Relaxed structures from a DFT study of the reaction O-H* + AlHMe2 → O-AlMe2* + H2 (first ligand exchange) on hydroxylated α-Al2O3(0001), with 15.3 bridging OH per nm²

They can include metastable forms, forms that only their symmetry keeps from distorting, and reference structures, such as a clean host or a free molecule. Many lattices were held, and may come from another functional. Learned potentials proposed many of the starting structures, and made any amorphous part.

A slab (50 Al, 2 C, 26 H and 84 O atoms), relaxed in r2SCAN+rVV10 with the first 35 atoms held:
162
Lattice="12.5758 0 0 -6.2879 10.891 0 0 0 25" pbc="T T F"
Al 0.001 0 6
Al 8.085 1.556 6
Al 3.594 3.112 6
Al -0.897 4.668 6
Al 7.187 6.224 6
Al 2.696 7.78 6
Al -1.796 9.335 6
O 11.002 0.59 6.137
O 1.299 1.069 6.137
O 3.871 1.453 6.137
O 6.511 2.146 6.137
O 9.383 2.625 6.137
O -0.621 3.009 6.137
O 2.019 3.702 6.137
O 4.892 4.181 6.137
O 7.464 4.565 6.137
O -2.472 5.258 6.137
O 0.401 5.737 6.137
O 2.972 6.121 6.137
O 5.612 6.814 6.137
O -4.091 7.293 6.137
O -1.519 7.677 6.137
O 1.121 8.369 6.137
O 3.994 8.848 6.137
O 6.565 9.233 6.137
O -3.37 9.925 6.137
O -0.498 10.404 6.137
O 2.074 10.789 6.137
Al 5.391 1.038 7.002
Al 0.899 2.594 7.002
Al 8.984 4.149 7.002
Al 4.492 5.705 7.002
Al 0.001 7.261 7.002
Al -4.491 8.817 7.002
Al 3.594 10.373 7.002
Al 2.695 0.519 7.281
Al 10.779 2.073 7.278
Al 6.29 3.63 7.279
Al 1.798 5.189 7.278
Al -2.696 6.743 7.275
Al 5.39 8.299 7.28
Al 0.9 9.854 7.278
O 4.276 0.069 8.282
O 6.787 0.558 8.276
O 9.599 0.93 8.276
O -0.212 1.623 8.276
O 2.297 2.122 8.287
O 5.109 2.49 8.284
O 7.869 3.175 8.279
O 10.377 3.669 8.269
O 0.621 4.045 8.282
O 3.381 4.729 8.283
O 5.888 5.221 8.279
O 8.698 5.598 8.274
O -1.119 6.291 8.269
O 1.398 6.784 8.275
O 4.208 7.151 8.276
O 6.972 7.846 8.276
O -3.093 8.34 8.274
O -0.284 8.712 8.277
O 2.476 9.4 8.276
O 4.992 9.894 8.273
O -4.772 10.27 8.277
Al 0.002 0 9.149
Al -0.907 4.666 9.134
Al 7.189 6.223 9.147
Al 8.089 1.549 9.15
Al 3.601 3.111 9.157
Al 2.698 7.781 9.16
Al -1.799 9.335 9.152
Al 5.391 1.032 9.609
Al 0.899 2.598 9.612
Al 8.976 4.144 9.605
Al 4.495 5.706 9.605
Al -0.011 7.274 9.594
Al -4.491 8.817 9.607
Al 3.593 10.365 9.608
O -0.636 3.229 10.436
O 0.186 5.639 10.43
O 5.809 6.7 10.448
O 3.8 8.734 10.449
O 8.361 0.114 10.458
O 11.191 0.475 10.457
O 1.118 0.97 10.467
O 3.867 1.68 10.464
O 6.7 2.027 10.461
O 9.195 2.513 10.46
O 2.222 3.613 10.499
O 4.699 4.083 10.499
O 7.461 4.785 10.461
O -2.296 5.141 10.456
O 2.969 6.32 10.453
O 8.303 7.185 10.457
O -1.525 7.9 10.455
O 1.306 8.235 10.47
O 6.568 9.461 10.452
O -3.182 9.812 10.464
O -0.679 10.292 10.465
Al 1.733 5.23 11.315
Al 2.7 0.51 11.389
Al 10.78 2.065 11.38
Al 6.306 3.618 11.38
Al -2.69 6.736 11.384
Al 5.391 8.305 11.367
Al 0.913 9.835 11.386
Al 12.558 0.02 11.72
Al 8.067 1.563 11.721
Al 3.582 3.112 11.737
Al -0.932 4.671 11.696
Al 7.167 6.25 11.711
Al -1.808 9.346 11.72
Al 2.662 7.747 11.756
O 5.139 2.629 12.547
O 0.639 4.182 12.475
O 4.263 7.331 12.499
O 6.948 0.426 12.608
H 4.835 0.587 12.64
O 9.61 1.095 12.557
O -0.422 1.544 12.615
O 2.459 1.999 12.624
H 0.326 2.168 12.629
O 7.665 3.093 12.621
O -2.043 3.549 12.599
H 8.425 3.701 12.646
O 6.032 5.11 12.604
O 8.704 5.763 12.56
O -1.311 6.191 12.609
H -0.553 6.802 12.649
O 6.771 7.77 12.61
O -2.933 8.213 12.604
H 7.527 8.381 12.641
O -0.265 8.854 12.557
O 2.273 9.294 12.623
O 5.138 9.785 12.591
H 3.047 9.885 12.646
O -4.763 10.437 12.561
O -2.213 10.869 12.621
H 4.214 5.1 12.705
O 1.683 6.541 12.672
O 3.354 4.622 12.839
H 7.349 0.133 13.431
H -1.663 3.277 13.439
H 0.704 4.367 13.423
H 6.419 4.83 13.44
H 4.443 7.484 13.428
H -2.547 7.934 13.439
H 5.488 9.484 13.434
H 9.792 1.323 13.469
H 2.842 1.702 13.454
H 5.343 2.805 13.466
H 8.872 6.018 13.468
H -0.082 9.084 13.469
H -4.602 10.67 13.476
Al 2.435 5.725 14.064
H 1.196 3.592 15.139
H 4.735 6.539 15.095
C 1.187 4.686 15.244
H 0.134 5.001 15.198
H 3.517 7.815 15.191
C 3.665 6.728 15.26
H 1.505 4.885 16.274
H 3.477 6.469 16.308

A slab (50 Al, 2 C, 26 H and 84 O atoms), relaxed in r2SCAN+rVV10 with the first 35 atoms held:
162
Lattice="12.5758 0 0 -6.2879 10.891 0 0 0 25" pbc="T T F"
Al 0.001 0 6
Al 8.085 1.556 6
Al 3.594 3.112 6
Al -0.897 4.668 6
Al 7.187 6.224 6
Al 2.696 7.78 6
Al -1.796 9.335 6
O 11.002 0.59 6.137
O 1.299 1.069 6.137
O 3.871 1.453 6.137
O 6.511 2.146 6.137
O 9.383 2.625 6.137
O -0.621 3.009 6.137
O 2.019 3.702 6.137
O 4.892 4.181 6.137
O 7.464 4.565 6.137
O -2.472 5.258 6.137
O 0.401 5.737 6.137
O 2.972 6.121 6.137
O 5.612 6.814 6.137
O -4.091 7.293 6.137
O -1.519 7.677 6.137
O 1.121 8.369 6.137
O 3.994 8.848 6.137
O 6.565 9.233 6.137
O -3.37 9.925 6.137
O -0.498 10.404 6.137
O 2.074 10.789 6.137
Al 5.391 1.038 7.002
Al 0.899 2.594 7.002
Al 8.984 4.149 7.002
Al 4.492 5.705 7.002
Al 0.001 7.261 7.002
Al -4.491 8.817 7.002
Al 3.594 10.373 7.002
Al 2.695 0.519 7.281
Al 10.78 2.073 7.278
Al 6.29 3.63 7.278
Al 1.798 5.189 7.278
Al -2.695 6.743 7.275
Al 5.39 8.299 7.279
Al 0.9 9.854 7.278
O 4.276 0.069 8.282
O 6.787 0.558 8.276
O 9.599 0.93 8.276
O -0.212 1.623 8.276
O 2.297 2.121 8.287
O 5.109 2.49 8.284
O 7.869 3.176 8.279
O 10.377 3.669 8.27
O 0.621 4.045 8.282
O 3.381 4.729 8.282
O 5.889 5.221 8.279
O 8.698 5.598 8.275
O -1.119 6.291 8.27
O 1.399 6.784 8.275
O 4.208 7.151 8.276
O 6.973 7.847 8.276
O -3.093 8.34 8.274
O -0.284 8.712 8.277
O 2.477 9.401 8.276
O 4.993 9.894 8.273
O -4.772 10.27 8.277
Al 0.002 0 9.149
Al 8.089 1.549 9.15
Al -0.906 4.666 9.136
Al 7.189 6.223 9.147
Al 3.601 3.111 9.155
Al 2.698 7.782 9.16
Al -1.799 9.335 9.152
Al 5.391 1.032 9.609
Al 0.899 2.598 9.612
Al 8.977 4.145 9.606
Al 4.495 5.706 9.605
Al -0.01 7.274 9.596
Al -4.491 8.816 9.607
Al 3.593 10.367 9.608
O -0.633 3.23 10.438
O 0.189 5.64 10.432
O 5.808 6.7 10.448
O 3.8 8.735 10.449
O 8.361 0.115 10.458
O 11.191 0.476 10.457
O 1.119 0.97 10.467
O 3.866 1.679 10.462
O 6.7 2.028 10.46
O 9.195 2.514 10.46
O 2.221 3.613 10.497
O 4.698 4.082 10.495
O 7.46 4.785 10.461
O -2.294 5.141 10.458
O 2.97 6.322 10.453
O 8.303 7.184 10.458
O -1.525 7.9 10.455
O 1.306 8.237 10.47
O 6.568 9.462 10.453
O -3.183 9.811 10.465
O -0.68 10.293 10.465
Al 1.738 5.23 11.32
Al 2.7 0.509 11.389
Al 10.781 2.066 11.38
Al 6.304 3.618 11.378
Al -2.69 6.735 11.386
Al 5.391 8.307 11.367
Al 0.912 9.837 11.385
Al 12.558 0.022 11.72
Al 8.067 1.565 11.72
Al 3.58 3.108 11.732
Al -0.926 4.672 11.7
Al 7.165 6.25 11.71
Al -1.809 9.345 11.72
Al 2.663 7.753 11.755
O 5.137 2.63 12.546
O 0.644 4.189 12.487
O 4.262 7.336 12.501
O 6.945 0.429 12.606
H 4.835 0.586 12.639
O 9.609 1.096 12.557
O -0.421 1.546 12.615
O 2.458 1.998 12.621
H 0.326 2.169 12.633
O 7.663 3.094 12.62
O -2.042 3.55 12.598
H 8.422 3.704 12.647
O 6.028 5.11 12.602
O 8.7 5.764 12.563
O -1.311 6.191 12.61
O 6.77 7.77 12.61
O -2.933 8.212 12.606
H 7.527 8.381 12.642
O -0.264 8.855 12.557
O 2.272 9.299 12.623
O 5.138 9.787 12.59
H 3.044 9.892 12.646
O -4.763 10.437 12.562
O -2.213 10.868 12.621
H 4.209 5.097 12.694
O 1.687 6.549 12.676
H -0.555 6.804 12.652
O 3.345 4.623 12.821
H 7.343 0.138 13.432
H -1.665 3.272 13.437
H 0.702 4.394 13.434
H 6.411 4.832 13.439
H 4.445 7.482 13.43
H -2.545 7.933 13.439
H 5.488 9.486 13.433
H 9.792 1.321 13.469
H 2.836 1.705 13.455
H 5.342 2.803 13.465
H 8.855 6.031 13.47
H -0.079 9.079 13.47
H -4.606 10.679 13.476
Al 2.444 5.726 14.057
H 4.804 6.452 15.028
H 0.19 4.445 15.088
C 1.224 4.744 15.303
C 3.744 6.628 15.26
H 3.601 7.718 15.293
H 1.73 3.841 15.673
H 1.141 5.413 16.17
H 3.602 6.283 16.29

A slab (50 Al, 2 C, 26 H and 84 O atoms), relaxed in r2SCAN+rVV10 with the first 35 atoms held:
162
Lattice="12.5758 0 0 -6.2879 10.891 0 0 0 25" pbc="T T F"
Al 0.001 0 6
Al 8.085 1.556 6
Al 3.594 3.112 6
Al -0.897 4.668 6
Al 7.187 6.224 6
Al 2.696 7.78 6
Al -1.796 9.335 6
O 11.002 0.59 6.137
O 1.299 1.069 6.137
O 3.871 1.453 6.137
O 6.511 2.146 6.137
O 9.383 2.625 6.137
O -0.621 3.009 6.137
O 2.019 3.702 6.137
O 4.892 4.181 6.137
O 7.464 4.565 6.137
O -2.472 5.258 6.137
O 0.401 5.737 6.137
O 2.972 6.121 6.137
O 5.612 6.814 6.137
O -4.091 7.293 6.137
O -1.519 7.677 6.137
O 1.121 8.369 6.137
O 3.994 8.848 6.137
O 6.565 9.233 6.137
O -3.37 9.925 6.137
O -0.498 10.404 6.137
O 2.074 10.789 6.137
Al 5.391 1.038 7.002
Al 0.899 2.594 7.002
Al 8.984 4.149 7.002
Al 4.492 5.705 7.002
Al 0.001 7.261 7.002
Al -4.491 8.817 7.002
Al 3.594 10.373 7.002
Al 2.696 0.52 7.278
Al 10.781 2.076 7.279
Al 6.287 3.631 7.277
Al 1.797 5.186 7.279
Al -2.693 6.742 7.28
Al 5.39 8.3 7.277
Al 0.898 9.854 7.277
O 4.277 0.062 8.277
O 6.789 0.556 8.271
O 9.599 0.933 8.277
O -0.216 1.625 8.278
O 2.295 2.116 8.273
O 5.107 2.486 8.273
O 7.867 3.182 8.285
O 10.379 3.672 8.278
O 0.616 4.044 8.277
O 3.378 4.735 8.277
O 5.891 5.231 8.277
O 8.695 5.598 8.284
O -1.113 6.288 8.28
O 1.398 6.781 8.273
O 4.211 7.157 8.278
O 6.968 7.848 8.281
O -3.094 8.336 8.276
O -0.282 8.708 8.274
O 2.482 9.403 8.276
O 4.993 9.897 8.276
O -4.772 10.268 8.275
Al 0.004 0.005 9.148
Al 8.086 1.549 9.146
Al 3.593 3.108 9.15
Al 7.183 6.228 9.148
Al 2.694 7.78 9.141
Al -1.791 9.327 9.15
Al -0.894 4.666 9.155
Al 5.379 1.026 9.599
Al 0.899 2.601 9.611
Al 8.979 4.153 9.609
Al 4.48 5.708 9.606
Al 0.003 7.253 9.612
Al -4.488 8.823 9.604
Al 3.594 10.377 9.607
O 3.866 1.678 10.447
O 6.7 2.018 10.441
O 4.713 4.081 10.443
O 8.364 0.122 10.461
O 11.187 0.482 10.465
O 1.113 0.967 10.461
O 9.191 2.523 10.465
O -0.624 3.235 10.46
O 2.209 3.594 10.463
O 7.44 4.796 10.486
O -2.292 5.148 10.465
O 0.22 5.627 10.472
O 2.971 6.35 10.458
O 5.79 6.7 10.481
O 8.296 7.186 10.459
O -1.519 7.899 10.458
O 1.31 8.262 10.451
O 3.814 8.745 10.459
O 6.568 9.465 10.452
O -3.182 9.812 10.461
O -0.68 10.294 10.459
Al 6.273 3.589 11.314
Al 2.703 0.52 11.385
Al 10.78 2.08 11.388
Al 1.826 5.175 11.435
Al -2.69 6.741 11.386
Al 5.403 8.316 11.363
Al 0.907 9.85 11.385
Al -0.019 0.032 11.716
Al 8.062 1.582 11.719
Al 3.559 3.144 11.724
Al -0.912 4.693 11.722
Al 7.168 6.271 11.718
Al 2.675 7.784 11.692
Al -1.812 9.355 11.717
O 5.13 2.673 12.505
O 6.943 0.446 12.599
H 4.825 0.603 12.641
O 9.598 1.114 12.567
O -0.429 1.546 12.623
O 2.452 1.985 12.601
O 7.636 3.14 12.59
O -2.055 3.564 12.595
H 8.412 3.731 12.598
O 0.613 4.207 12.577
O 3.197 4.651 12.616
O 8.69 5.77 12.568
O -1.329 6.212 12.624
O 1.549 6.675 12.595
H -0.574 6.827 12.646
O 4.245 7.316 12.581
O 6.774 7.794 12.606
O -2.943 8.223 12.597
H 7.526 8.413 12.63
O -0.269 8.881 12.56
O 2.29 9.305 12.612
O 5.142 9.778 12.603
H 3.032 9.935 12.635
O -4.769 10.434 12.56
O -2.215 10.875 12.616
H 0.321 2.168 12.654
O 6.015 5.203 12.758
H 7.305 0.181 13.449
H 2.837 1.729 13.444
H 5.276 2.9 13.433
H -1.687 3.295 13.441
H 6.561 4.715 13.397
H 4.254 7.807 13.411
H -2.566 7.95 13.438
H 5.561 9.499 13.424
H 9.782 1.336 13.48
H 0.803 4.438 13.487
H 8.865 6.025 13.474
H 1.888 6.489 13.478
H -0.098 9.115 13.473
H -4.597 10.695 13.465
Al 4.334 5.362 13.75
H 2.901 7.445 14.921
H 5.864 3.332 15.014
C 4.989 3.995 15.138
C 3.578 6.609 15.155
H 4.156 3.333 15.42
H 4.433 7.067 15.679
H 3.082 6.009 15.929
H 5.216 4.556 16.054

A slab (50 Al, 2 C, 26 H and 84 O atoms), relaxed in r2SCAN+rVV10 with the first 35 atoms held:
162
Lattice="12.5758 0 0 -6.2879 10.891 0 0 0 25" pbc="T T F"
Al 0.001 0 6
Al 8.085 1.556 6
Al 3.594 3.112 6
Al -0.897 4.668 6
Al 7.187 6.224 6
Al 2.696 7.78 6
Al -1.796 9.335 6
O 11.002 0.59 6.137
O 1.299 1.069 6.137
O 3.871 1.453 6.137
O 6.511 2.146 6.137
O 9.383 2.625 6.137
O -0.621 3.009 6.137
O 2.019 3.702 6.137
O 4.892 4.181 6.137
O 7.464 4.565 6.137
O -2.472 5.258 6.137
O 0.401 5.737 6.137
O 2.972 6.121 6.137
O 5.612 6.814 6.137
O -4.091 7.293 6.137
O -1.519 7.677 6.137
O 1.121 8.369 6.137
O 3.994 8.848 6.137
O 6.565 9.233 6.137
O -3.37 9.925 6.137
O -0.498 10.404 6.137
O 2.074 10.788 6.137
Al 5.39 1.038 7.002
Al 0.899 2.594 7.002
Al 8.984 4.149 7.002
Al 4.492 5.705 7.002
Al 0.001 7.261 7.002
Al -4.49 8.817 7.002
Al 3.594 10.373 7.002
Al 2.697 0.52 7.279
Al 10.778 2.075 7.276
Al 6.288 3.631 7.28
Al 1.799 5.185 7.279
Al -2.696 6.741 7.278
Al 5.392 8.298 7.278
Al 0.899 9.857 7.278
O 4.281 0.065 8.284
O 6.788 0.557 8.279
O 9.598 0.932 8.275
O -0.214 1.623 8.275
O 2.298 2.114 8.275
O 5.108 2.486 8.279
O 7.867 3.177 8.276
O 10.377 3.671 8.268
O 0.615 4.048 8.277
O 3.373 4.735 8.285
O 5.885 5.226 8.273
O 8.697 5.6 8.274
O -1.111 6.291 8.281
O 1.398 6.785 8.283
O 4.202 7.153 8.277
O 6.974 7.849 8.272
O -3.087 8.338 8.277
O -0.278 8.71 8.287
O 2.474 9.402 8.281
O 4.992 9.897 8.272
O -4.768 10.269 8.273
Al 0.008 0 9.146
Al -0.906 4.661 9.141
Al 2.696 7.782 9.143
Al 8.084 1.558 9.151
Al 3.6 3.103 9.164
Al 7.183 6.224 9.152
Al -1.793 9.335 9.151
Al 5.391 1.038 9.617
Al 0.89 2.588 9.6
Al 8.968 4.151 9.607
Al 4.488 5.703 9.61
Al -0.001 7.264 9.606
Al -4.484 8.819 9.602
Al 3.598 10.385 9.601
O -0.633 3.241 10.439
O 5.798 6.718 10.433
O 3.818 8.746 10.439
O 6.578 9.472 10.444
O 8.367 0.123 10.457
O 11.193 0.484 10.458
O 1.119 0.968 10.459
O 3.88 1.677 10.476
O 6.692 2.032 10.469
O 9.197 2.52 10.453
O 2.206 3.571 10.451
O 4.686 4.077 10.467
O 7.453 4.788 10.453
O -2.292 5.152 10.451
O 0.221 5.652 10.478
O 2.951 6.345 10.485
O 8.292 7.188 10.451
O -1.516 7.895 10.477
O 1.308 8.241 10.505
O -3.173 9.815 10.461
O -0.668 10.286 10.479
Al 1.8 5.126 11.336
Al 2.709 0.523 11.39
Al 10.779 2.081 11.381
Al 6.278 3.636 11.412
Al -2.733 6.736 11.38
Al 5.431 8.32 11.357
Al 0.928 9.858 11.382
Al -0.011 0.037 11.716
Al 8.062 1.588 11.717
Al -0.945 4.702 11.703
Al 7.142 6.227 11.728
Al 2.752 7.812 11.701
Al -1.809 9.347 11.714
Al 3.569 3.166 11.763
O 0.59 4.255 12.509
O 8.686 5.757 12.541
O 4.289 7.346 12.511
O 6.948 0.422 12.604
O 9.604 1.105 12.561
O -0.42 1.559 12.612
O 2.448 1.991 12.61
H 0.337 2.169 12.629
O 5.099 2.68 12.608
O 7.646 3.093 12.609
O -2.051 3.563 12.595
O 3.113 4.673 12.633
O 6.026 5.105 12.589
H 5.116 5.442 12.607
O -1.375 6.209 12.628
H -0.748 6.943 12.628
O 6.781 7.779 12.595
O -2.959 8.232 12.584
H 7.553 8.371 12.619
O -0.258 8.826 12.627
O 2.3 9.32 12.608
O 5.152 9.793 12.584
O -4.76 10.443 12.556
O -2.197 10.861 12.632
H 4.825 0.61 12.665
H 8.368 3.739 12.677
H 3.044 9.949 12.653
O 1.736 6.723 12.86
H 0.967 7.26 13.108
H 7.354 0.183 13.443
H 2.837 1.717 13.447
H -1.663 3.297 13.434
H 4.454 7.545 13.435
H 5.525 9.495 13.419
H 9.77 1.375 13.465
H 5.337 3.077 13.451
H 0.735 4.351 13.458
H 8.82 5.922 13.474
H -2.669 7.962 13.459
H -0.195 9.272 13.478
H -4.6 10.688 13.468
Al 2.665 5.582 14.072
H 5.088 6.302 14.865
H 0.225 5.171 15.134
C 4.058 6.372 15.233
H 1.215 3.723 15.312
C 1.258 4.822 15.283
H 3.855 7.431 15.456
H 4.042 5.871 16.208
H 1.523 5.125 16.303

A slab (50 Al, 2 C, 26 H and 84 O atoms), relaxed in r2SCAN+rVV10 with the first 35 atoms held:
162
Lattice="12.5758 0 0 -6.2879 10.891 0 0 0 25" pbc="T T F"
Al 0.001 0 6
Al 8.085 1.556 6
Al 3.594 3.112 6
Al -0.897 4.668 6
Al 7.187 6.224 6
Al 2.696 7.78 6
Al -1.796 9.335 6
O 11.002 0.59 6.137
O 1.299 1.069 6.137
O 3.871 1.453 6.137
O 6.511 2.146 6.137
O 9.383 2.625 6.137
O -0.621 3.009 6.137
O 2.019 3.702 6.137
O 4.892 4.181 6.137
O 7.464 4.565 6.137
O -2.472 5.258 6.137
O 0.401 5.737 6.137
O 2.972 6.121 6.137
O 5.612 6.814 6.137
O -4.091 7.293 6.137
O -1.519 7.677 6.137
O 1.121 8.369 6.137
O 3.994 8.848 6.137
O 6.565 9.233 6.137
O -3.37 9.925 6.137
O -0.498 10.404 6.137
O 2.074 10.789 6.137
Al 5.391 1.038 7.002
Al 0.899 2.594 7.002
Al 8.984 4.149 7.002
Al 4.492 5.705 7.002
Al 0.001 7.261 7.002
Al -4.49 8.817 7.002
Al 3.594 10.373 7.002
Al 2.697 0.521 7.279
Al 10.778 2.075 7.276
Al 6.288 3.632 7.281
Al 1.799 5.185 7.278
Al -2.696 6.741 7.278
Al 5.392 8.298 7.278
Al 0.899 9.857 7.278
O 4.281 0.066 8.284
O 6.788 0.557 8.279
O 9.598 0.931 8.275
O -0.214 1.623 8.275
O 2.299 2.114 8.275
O 5.107 2.486 8.279
O 7.867 3.177 8.276
O 10.377 3.671 8.268
O 0.615 4.048 8.277
O 3.374 4.735 8.286
O 5.885 5.226 8.273
O 8.697 5.6 8.274
O -1.111 6.291 8.281
O 1.398 6.785 8.282
O 4.202 7.153 8.277
O 6.974 7.849 8.272
O -3.087 8.338 8.277
O -0.278 8.71 8.287
O 2.475 9.402 8.281
O 4.993 9.897 8.272
O -4.768 10.268 8.273
Al 0.008 0 9.146
Al -0.906 4.661 9.14
Al 2.697 7.782 9.142
Al 8.084 1.558 9.151
Al 3.599 3.103 9.164
Al 7.183 6.223 9.152
Al -1.793 9.335 9.151
Al 5.39 1.038 9.617
Al 0.891 2.588 9.6
Al 8.968 4.15 9.607
Al 4.488 5.702 9.611
Al -0.001 7.264 9.606
Al -4.484 8.819 9.602
Al 3.599 10.385 9.601
O -0.634 3.241 10.437
O -2.292 5.152 10.45
O 5.799 6.718 10.434
O 3.819 8.746 10.439
O 6.577 9.471 10.443
O 8.367 0.123 10.456
O 11.193 0.484 10.458
O 1.119 0.967 10.459
O 3.879 1.677 10.477
O 6.692 2.031 10.469
O 9.197 2.519 10.453
O 2.206 3.572 10.451
O 4.686 4.077 10.468
O 7.453 4.787 10.454
O 0.22 5.652 10.477
O 2.952 6.345 10.485
O 8.292 7.187 10.451
O -1.515 7.895 10.477
O 1.308 8.242 10.504
O -3.173 9.814 10.46
O -0.668 10.286 10.479
Al 1.799 5.127 11.336
Al 2.709 0.523 11.39
Al 10.779 2.081 11.38
Al 6.278 3.635 11.412
Al -2.733 6.736 11.38
Al 5.431 8.319 11.358
Al 0.928 9.858 11.38
Al -0.011 0.036 11.715
Al 8.062 1.587 11.717
Al -0.946 4.701 11.702
Al 7.142 6.225 11.729
Al 2.753 7.812 11.7
Al -1.809 9.346 11.713
Al 3.568 3.166 11.764
O 0.589 4.253 12.505
O 8.686 5.756 12.541
O 4.289 7.345 12.512
O 6.949 0.42 12.604
O 9.604 1.105 12.561
O -0.42 1.558 12.611
O 2.446 1.991 12.609
H 0.339 2.168 12.626
O 5.099 2.679 12.608
O 7.646 3.092 12.61
O -2.051 3.563 12.595
O 3.11 4.671 12.638
O 6.026 5.104 12.59
H 5.115 5.44 12.608
O -1.375 6.208 12.627
H -0.747 6.942 12.627
O 6.781 7.779 12.595
O -2.957 8.23 12.586
H 7.553 8.37 12.62
O -0.258 8.825 12.627
O 2.3 9.319 12.607
O 5.152 9.793 12.585
O -4.759 10.441 12.553
O -2.198 10.861 12.631
H 4.823 0.611 12.666
H 8.368 3.739 12.678
H 3.044 9.948 12.653
O 1.734 6.723 12.854
H 0.965 7.262 13.1
H 7.357 0.181 13.441
H 2.827 1.721 13.449
H -1.663 3.298 13.433
H 4.456 7.542 13.436
H 5.523 9.496 13.421
H 9.769 1.377 13.465
H 5.336 3.075 13.452
H 0.735 4.342 13.454
H 8.827 5.917 13.474
H -2.662 7.957 13.458
H -0.194 9.27 13.478
H -4.594 10.674 13.467
Al 2.654 5.583 14.073
H 5.079 6.273 14.873
H 0.209 5.238 15.114
C 4.049 6.37 15.234
H 1.136 3.749 15.299
C 1.225 4.845 15.274
H 3.868 7.437 15.436
H 4.017 5.888 16.219
H 1.493 5.131 16.298

A slab (50 Al, 2 C, 26 H and 84 O atoms), relaxed in r2SCAN+rVV10 with the first 35 atoms held:
162
Lattice="12.5758 0 0 -6.2879 10.891 0 0 0 25" pbc="T T F"
Al 0.001 0 6
Al 8.085 1.556 6
Al 3.594 3.112 6
Al -0.897 4.668 6
Al 7.187 6.224 6
Al 2.696 7.78 6
Al -1.796 9.335 6
O 11.002 0.59 6.137
O 1.299 1.069 6.137
O 3.871 1.453 6.137
O 6.511 2.146 6.137
O 9.383 2.625 6.137
O -0.621 3.009 6.137
O 2.019 3.702 6.137
O 4.892 4.181 6.137
O 7.464 4.565 6.137
O -2.472 5.258 6.137
O 0.401 5.737 6.137
O 2.972 6.121 6.137
O 5.612 6.814 6.137
O -4.091 7.293 6.137
O -1.519 7.677 6.137
O 1.121 8.369 6.137
O 3.994 8.848 6.137
O 6.565 9.233 6.137
O -3.37 9.925 6.137
O -0.498 10.404 6.137
O 2.074 10.789 6.137
Al 5.391 1.038 7.002
Al 0.899 2.594 7.002
Al 8.984 4.149 7.002
Al 4.492 5.705 7.002
Al 0.001 7.261 7.002
Al -4.49 8.817 7.002
Al 3.594 10.373 7.002
Al 2.696 0.52 7.278
Al 10.781 2.076 7.28
Al 6.288 3.631 7.277
Al 1.797 5.186 7.28
Al -2.692 6.742 7.28
Al 5.39 8.3 7.277
Al 0.898 9.853 7.277
O 4.277 0.062 8.277
O 6.789 0.556 8.271
O 9.599 0.933 8.277
O -0.216 1.625 8.278
O 2.295 2.116 8.273
O 5.107 2.487 8.273
O 7.867 3.182 8.285
O 10.379 3.672 8.278
O 0.616 4.044 8.277
O 3.378 4.735 8.277
O 5.891 5.231 8.278
O 8.695 5.598 8.284
O -1.113 6.288 8.281
O 1.398 6.781 8.274
O 4.211 7.157 8.278
O 6.968 7.848 8.282
O -3.094 8.336 8.276
O -0.282 8.708 8.274
O 2.482 9.403 8.276
O 4.992 9.897 8.276
O -4.772 10.268 8.275
Al 0.004 0.005 9.148
Al 8.086 1.549 9.146
Al 3.593 3.108 9.15
Al 7.183 6.228 9.148
Al 2.693 7.779 9.141
Al -1.791 9.328 9.15
Al -0.894 4.666 9.156
Al 5.379 1.026 9.6
Al 0.899 2.601 9.612
Al 8.979 4.153 9.609
Al 4.48 5.708 9.606
Al 0.003 7.253 9.613
Al -4.487 8.823 9.604
Al 3.594 10.377 9.607
O 3.866 1.678 10.447
O 6.7 2.018 10.442
O 4.713 4.081 10.443
O 8.364 0.122 10.461
O 11.186 0.482 10.465
O 1.113 0.967 10.461
O 9.191 2.523 10.466
O -0.625 3.235 10.461
O 2.208 3.594 10.463
O 7.44 4.796 10.486
O -2.292 5.147 10.466
O 0.22 5.627 10.472
O 2.97 6.35 10.458
O 5.79 6.7 10.481
O 8.296 7.186 10.459
O -1.519 7.899 10.458
O 1.311 8.262 10.451
O 3.814 8.744 10.46
O 6.568 9.465 10.452
O -3.182 9.812 10.461
O -0.68 10.294 10.459
Al 6.272 3.59 11.315
Al 2.702 0.52 11.385
Al 10.78 2.08 11.389
Al 1.825 5.175 11.435
Al -2.69 6.742 11.386
Al 5.404 8.316 11.364
Al 0.907 9.85 11.385
Al -0.019 0.032 11.716
Al 8.062 1.582 11.719
Al 3.559 3.145 11.724
Al -0.912 4.693 11.723
Al 7.168 6.271 11.717
Al 2.674 7.784 11.692
Al -1.812 9.355 11.717
O 5.13 2.673 12.507
O 6.943 0.446 12.599
H 4.825 0.603 12.641
O 9.598 1.113 12.567
O -0.429 1.545 12.624
O 2.452 1.985 12.601
O 7.636 3.14 12.59
O -2.055 3.564 12.596
H 8.411 3.732 12.599
O 0.613 4.208 12.578
O 3.196 4.651 12.615
O 8.69 5.77 12.568
O -1.329 6.212 12.624
O 1.548 6.675 12.594
H -0.574 6.827 12.646
O 4.244 7.315 12.584
O 6.774 7.794 12.606
O -2.943 8.223 12.597
H 7.527 8.412 12.63
O -0.27 8.882 12.559
O 2.29 9.305 12.612
O 5.143 9.777 12.604
H 3.031 9.936 12.635
O -4.769 10.433 12.56
O -2.215 10.875 12.616
H 0.321 2.167 12.655
O 6.014 5.204 12.754
H 7.305 0.181 13.449
H 2.837 1.729 13.444
H 5.275 2.901 13.434
H -1.686 3.295 13.442
H 6.555 4.719 13.398
H 4.251 7.811 13.411
H -2.565 7.949 13.437
H 5.564 9.499 13.424
H 9.781 1.338 13.48
H 0.803 4.44 13.488
H 8.863 6.025 13.475
H 1.885 6.491 13.479
H -0.098 9.115 13.473
H -4.597 10.696 13.465
Al 4.329 5.372 13.747
H 2.89 7.451 14.923
H 5.867 3.349 15.013
C 4.989 4.009 15.136
C 3.553 6.604 15.155
H 4.158 3.342 15.415
H 4.396 7.042 15.714
H 3.03 5.992 15.901
H 5.212 4.569 16.054
